First-principles data

An interstitial hydrogen atom (Hᵢ) in wurtzite beryllium oxide (P6₃mc) (charge state +1) was studied in r²SCAN (remark: such values missed their lab check, which had only other elements), where its initial-state Be 1s core-level shift ΔEB with respect to the perfect crystal for the atom at 1.8 Å from the defect centre equals 1.17 eV, its Be 1s binding-energy shift from the defect-free crystal in the initial-state approximation (average of 3 atoms 2.1 Å from the defect center) equals 0.69 eV, its initial-state Be 1s core-level shift ΔEB with respect to the perfect crystal for the atom at 2.8 Å from the defect centre equals 0.62 eV, its initial-state Be 1s core-level shift ΔEB with respect to the perfect crystal for the atom at 3.6 Å from the defect centre equals 0.88 eV and its initial-state Be 1s core-level shift ΔEB with respect to the perfect crystal for the atom at 5.3 Å from the defect centre equals 0.92 eV.